Calculated properties

[DFT-r2SCAN] Co5Ag3 [P3m1, trigonal]: electronic DOS in a window of about ±0.4 eV centered on the Fermi energy = 0.708 states/eV per atom, electron spin polarization in an energy window around E_F = -63.52 %, maximum site-projected spin moment = 2.056 Bohr magnetons